{"compound": "orthorhombic HgZnCdMgTe₄", "space_group": "Aem2", "method": "PBEsol", "energy of mixing from MgCdHg2Te4 and MgCdZn2Te4 in the Pmm2 structure [meV/atom]": -1.971}